Calculated properties

formula  space group  system  method  formation energy [eV per atom]
CoTiTe₄  P2/m  -  r²SCAN+rVV10  -0.42
Sr(Ag₀.₂₅Rh₀.₇₅)₂Ge₂  I4/mmm  random substitutional alloy  r2SCAN  -0.67
Sn₅O₆  P2₁/c  -  r²SCAN+rVV10  -1.56
Sr₂ZnN₂  I4/mmm  -  r2SCAN  -0.72
B0.969In0.031P  F-43m  random alloy  r2SCAN  -0.42
Rb₆PtSn  Amm2  -  r2SCAN  -0.14
four-layer hexagonal BaRuO₃  -  -  r2SCAN  -2.05
C₈H₇CdFO₆  P-1  -  r²SCAN+rVV10  -0.74